First-principles data

Formula; Space group; System; Functional; Electron effective mass m* [mₑ]
Rb3GaP2; C2/c, no. 15; lattice fixed to that of K3GaP2; PBE+D3(BJ); 0.32